First-principles data

Within r2SCAN+rVV10, Nb adatom on free-standing 1L 1H-MoSe₂ with one top-face Se atom exchanged for O (at its deepest site) (remark: at its deepest site the atom has taken the place of one Mo, which it pushed off; a lower state that displaces an atom of the sheet isn't counted) is found to have a nearest-neighbour Nb–Mo distance of 2.55 angstrom.